First-principles data

Task: estimate the r²SCAN+D3(BJ)-ATM result for Sr<sub>2</sub>Ba<sub>3</sub>CaN<sub>2</sub>Sb<sub>2</sub> (#69).
Answer: ΔE<sub>mix</sub> vs. P4/mmm SrCa<sub>2</sub>NSb and P4/mmm SrBa<sub>2</sub>NSb 20.29 meV atom⁻¹

Q: What does CAM-B3LYP give for SrBaCaNSb (#47) (remark: doubtful: it includes the strain energy of another functional's geometry)?
A: The ΔE<sub>mix</sub> vs. P4/mmm SrCa<sub>2</sub>NSb and P4/mmm SrBa<sub>2</sub>NSb is 42.19 meV atom⁻¹.